1. BaLaZnRuO6 in #1: DFT-r2SCAN principal EFG component V_zz at the Ba site -6.37 ×10²¹ V/m², EFG asymmetry parameter η at the Ba site 0.24, magnitude of e²qQ/h at the Ba site 36.4 MHz, highest-frequency Ba NQR line 18.4 MHz, principal EFG component V_zz at the La site -9.65 ×10²¹ V/m², EFG asymmetry parameter η at the La site 0.16